Formula & Space group & Theory & Bulk modulus [GPa] \\
\hline
Nb$_3$Ti$_3$N & Fd-3m, cubic & r2SCAN & 162 \\
Sc5TlGa2 & I4/mcm & r²SCAN+rVV10 & 76 \\
BaSb$_2$P & C2/m, monoclinic & r²SCAN+rVV10 & 36 \\
ordered Ge$_{0.5}$Si$_{0.5}$O$_2$ & P3$_1$21, trigonal & r2SCAN & 43 \\
TiErO$_3$Br & C2/m, monoclinic & r2SCAN & 94 \\
Rh$_2$Sr$_2$Si & C2/c, monoclinic & r2SCAN & 60 \\
NiSc$_2$Si$_3$ & P6/mmm, hexagonal & r2SCAN & 117 \\
MnBaLi$_3$N$_3$ & R-3, rhombohedral & r2SCAN & 75 \\
Ga$_5$CuTe$_8$ & C2, monoclinic & r²SCAN+rVV10 & 38 \\
Sr2ZnMoO6 & P21/c & r²SCAN+rVV10 & 154 \\
Si$_2$ON$_2$ (disilicon dinitride oxide) & Cmc2$_1$, orthorhombic & r²SCAN+rVV10 & 126 \\
Y$_2$Pb$_2$O$_7$ & Fd-3m, cubic & r2SCAN & 158 \\
FeMg$_2$F$_6$ & P4$_2$/mnm, tetragonal & r²SCAN+U & 107 \\
Li3Al2VO6 & C2/m & r2SCAN & 148 \\
FeB-type hafnium monosilicide & - & PBEsol & 160 \\
Zn$_3$AgSc$_4$ & P4/mmm, tetragonal & r2SCAN & 84 \\
K$_3$OCl & Pnma, orthorhombic & r²SCAN+rVV10 & 25 \\
Sr2La8Si5CO26 & P1 & r2SCAN & 123 \\
W$_2$AuTmO$_8$ & P2/c, monoclinic & r2SCAN & 77 \\
Sc7SbSe5 & Cmcm & r²SCAN+rVV10 & 87 \\
Ga$_3$IrN$_{20}$O$_{56}$ & P1, triclinic & r²SCAN+rVV10 & 19 \\
AlAsO$_3$ (aluminum arsenite) & Pnma, orthorhombic & r2SCAN & 168 \\
ZnPbO$_3$ & R-3, rhombohedral & r²SCAN+rVV10 & 155 \\
Fe5B3 & I4/mcm & r2SCAN & 228 \\
La2NBr & P63/mmc & r2SCAN & 72 \\
InPdSr & Pnma, orthorhombic & r2SCAN & 58 \\
SnPdHo & P-62m, hexagonal & r2SCAN & 106 \\
LaIr & P63/mmc & r2SCAN & 100 \\
Ge$_3$Sb$_4$O$_{12}$ & I-43d, cubic & r²SCAN+rVV10 & 46 \\
SnFeAg$_2$Se$_4$ & I-4, tetragonal & r2SCAN & 52 \\
GaBaSi & P-6m2, hexagonal & r2SCAN & 54 \\
Nb$_3$Se$_2$ & I4/mmm, tetragonal & r²SCAN+rVV10 & 77 \\